{"compound": "OH-terminated α-cristobalite SiO2(101) bearing 4.9 single Si–OH groups per square nanometer", "system": "surface O atom (bonded to Si, and to Hf of the adsorbate; 0.4 Å below the adsorbate-free surface's top heavy atom) beside the adsorbed product of the step O-Hf(NEtMe)2(OH)* + H2O → O-Hf(NEtMe)(OH)2* + HNEtMe (earlier: Hf(NEtMe)4 binds at O-H and loses NEtMe as HNEtMe, then H2O replaces the grafted group's NEtMe with OH, releasing HNEtMe), coverage 0.61 per nm²", "method": "r²SCAN ΔSCF on r²SCAN+rVV10 geometries", "remark": "its lab check passed, but had no case like this; the product may have lower forms", "core-level O 1s binding energy (from the vacuum level of the adsorbate-free surface, calibrated to one measured line) [eV]": 536.93, "core-level O 1s binding-energy shift (relative to the substrate's own line) [eV]": -1.04, "initial-state part of the O 1s shift (relative to the substrate's own line) [eV]": -0.45, "final-state (screening) part of the O 1s shift (relative to the substrate's own line) [eV]": -0.59}